DFT results

formula; symmetry; method; remark; ΔH_mix relative to Sr₂ScRuO₆ (R3̄) and Ca₂ScRuO₆ (R3̄) [meV atom⁻¹]
SrCaScRuO₆; No. 146; HSE03; doubtful: it includes the strain energy of another functional's geometry; 7.862